a-InGaZnO$_{4}$ (low density, 5.53 g/cc), O atom (bonded to 2 Ga and 1 Zn; 3.09 Å from the defect) at interstitial H (charge -1; as a hydroxyl; nearest metals Ga at 2.4 Å, Zn at 2.5 Å, Zn at 2.5 Å, Zn at 2.9 Å and Ga at 3.1 Å); r2SCAN meta-GGA (remark: such values missed their lab check; a learned potential made the glass; it may ionize in a larger cell; metals trap two of the electrons, and in HSE06 such forms are almost never as stable as charge +1; includes a lasting rearrangement of the glass); ¹⁷O quadrupole coupling C_Q (eQV_zz/h): 4.29 MHz; η (EFG): 0.74
initially bare Al(111), after adsorbing 14.5 Cl per nm², 0.83 nm² cell; r²SCAN+rVV10 (remark: a rebuilt layer, which a real surface needn't reach); average Bader atomic charge before the modification, for lifted surface Al bonded to 4 of the added Cl: 0.01 e; mean Bader charge on the modified surface, lifted Al bonded to 4 added Cl: 2.47 e
fcc Au, Sc at a substitutional site; DFT (PBEsol) (remark: this method missed its lab check); ΔE$_{f}$ at a hydrostatic volume change ΔV/V$_{0}$ = -1.5%: 28 meV; ΔE$_{f}$ at a hydrostatic volume change ΔV/V$_{0}$ = +1.5%: -29 meV; change in defect formation energy at -2% biaxial strain in the (111) plane: -12 meV; change in defect formation energy at +2% biaxial strain in the (111) plane: -52 meV; strain-induced shift in formation energy, uniaxial stress along [100], ε = -1%: -3 meV; strain-induced shift in formation energy, uniaxial stress along [100], ε = +1%: -6 meV
clean Si(001)-(2×1), reaction Si2H6(g) → Si2H5* + H* (dissociative adsorption) at neighbouring atoms of two dimers in one row (bare Si and bare Si), surface supercell of 2.36 nm²; r²SCAN+rVV10; Si-Si internuclear distance across the new bond in the optimized product structure: 2.35 Å; bond distance of the new H-Si bond in the product state: 1.50 Å
SiHN(C(CH$_{3}$)(NCH(CH$_{3}$)$_{2}$))(CH(CH$_{3}$)$_{2}$) on Si-terminated CoSi$_{2}$(111); r²SCAN+rVV10//rev-vdW-DF2 (remark: the same calculation in rev-vdW-DF2 missed its lab check); reaction energy of formation from gaseous CH$_{4}$, NH$_{3}$, SiH$_{4}$ and H$_{2}$: 5.30 eV
Ta (Im-3m), free-standing 0.67 nm thick (111) film, 7 atomic layers; RPBE on rescaled r²SCAN geometries (remark: functionals differ widely on its moments); density of states at the Fermi level: 1.24 states/(eV atom)
gas-phase reaction FeBr → Fe + Br; a collision-limit estimate on ωB97M-V//PBE0-D3(BJ) (remark: not checked against measurements; unsure, as CCSD(T) disagrees; a ground state's spin is unsure); log10 of the upper-bound first-order rate constant (s⁻¹) in the high-pressure limit at 200 °C: -15.7; log10 of the upper-bound first-order rate constant (s⁻¹) in the high-pressure limit at 300 °C: -10.4; log10 of the upper-bound first-order rate constant (s⁻¹) in the high-pressure limit at 400 °C: -6.6
4H-SiC, Sn dopant on a C site, 4H phase, neutral defect on the C h site; r2SCAN meta-GGA; on-site force constant of Sn along the softest direction: 27.4 eV/Å²; middle eigenvalue of the on-site force-constant matrix of Sn: 28.4 eV/Å²; on-site IFC of Sn (stiffest axis): 28.4 eV/Å²
amorphous SiO2 with 4.1 OH per nm², carrying the product of Ru(chd)(CO)3 → Ru(chd)(CO)2* + CO, reaction Ru(chd)(CO)2* + H2 → RuH(CO)2(chd·H)*, supercell area of 1.45 nm²; rev-vdW-DF2//r²SCAN+rVV10 (remark: not checked against measurements; one patch of a glass that a learned potential made; the precursor's own reaction is doubtful; the slab has a lower form); ΔE‡ (from the adsorbed state): 1.41 eV; E$_{TS}$ − E(separated reactants): 1.42 eV; ΔE, separated reactants → adsorbed products: -0.04 eV
monoclinic HfO2 (P21/c), Sr on Hf's site next to interstitial H, charge -1, C1 symmetry, local vibrational mode: the highest of 2, mainly a stretch of O-H; r2SCAN meta-GGA (remark: the neighbours' giving way would lower it by roughly 1%); ν$_{anh}$(0→1) of the uncoupled mode: 3429 cm⁻¹; first-overtone band position including anharmonicity: 6669 cm⁻¹; anharmonic fundamental frequency with H replaced by D: 2530 cm⁻¹; anharmonic H/D frequency ratio: 1.356; percentage change in wavenumber from harmonic to anharmonic: -5.0 %
amorphous Al2O3 with 7.2 OH per nm², reaction O-[C3H9Si]* + AlMe3 → O-AlMe2* + [C3H9Si]Me (AlMe3 = trimethylaluminium) at a full inhibitor layer of (dimethylamino)trimethylsilane (bound by SiMe3(NMe2) + H* → SiC3H9* + C2H7N; 2.7 per nm²), less one molecule per cell,, 1.11 nm² cell; ωB97M-V//r²SCAN+rVV10 (remark: not checked against measurements; from a constrained structure, not a true saddle; one patch of a glass that a learned potential made; the slab has a lower form); E$_{TS}$ − E(separated reactants): 0.12 eV; ΔE‡ (from the adsorbed state): 1.94 eV
zinc-blende GaAs (F-43m), Cd on Ga's site, with the pure elements as reservoirs; HSE06 hybrid DFT (remark: not checked against measurements); formation energy with the Fermi level at midgap: 1.02 eV; favoured charge state with the Fermi energy at the middle of the band gap: -1 e; defect formation energy at the valence band maximum (q = 0): 1.48 eV; defect formation energy at the valence band maximum (q = -1): 1.70 eV
Ru (P6$_{3}$/mmc, No. 194), freestanding 1.41 nm thick membrane with (10$\bar{1}$0) surface orientation, made, 12 atomic layers thick, outermost Ru layer on each side 0.78 Å from the subsurface layer before relaxation; r2SCAN meta-GGA (remark: magnetic here, unlike the bulk, perhaps spuriously; functionals differ widely on its moments); density of states at the Fermi level: 1.03 states/(eV atom)
Si0.5Ge0.5(100)-(2×1), with one Cl on each dimer atom, recoil ejection of SiCl from the surface, kick along the outward normal to the group SiCl as a whole, which has 1 Si-Si and 2 Si-Ge bonds to the surface and whose Si lies 2.05 Å below the highest atom, 1.22 nm² cell at 0 K; r2SCAN meta-GGA (remark: not checked against measurements); energy cost of removing a neutral SiCl group with both fragment and surface held rigid: 5.78 eV
interstitial Cu in amorphous Y$_{2}$Si$_{2}$O$_{7}$, charge: 0, configurational average over supercells; HSE06 on r²SCAN geometries (remark: not checked against measurements; a learned potential made the glass; charge or spin leaves the guest in some cells; a saddle is unconfirmed); barrier to diffuse 10 Å from its lowest-energy site: 1.45 eV
amorphous indium gallium zinc oxide with an atomic ratio of In:Ga:Zn = 2:2:1, 14 non-hydroxyl O atoms (those within 4 Å of the defect) at interstitial H (charge -1; as a hydroxyl; nearest metals Ga at 2.4 Å, In at 2.4 Å, Zn at 2.5 Å, Zn at 2.7 Å and In at 3.1 Å); r2SCAN meta-GGA (remark: not checked against measurements; a learned potential made the glass; metals trap two of the electrons, and in HSE06 such forms are almost never as stable as charge +1; includes a lasting rearrangement of the glass; without the cell's charged background, about 0.2 eV higher per unit of positive charge); site-averaged initial-state O 1s CLBE shift relative to the same sites without the defect: -0.15 eV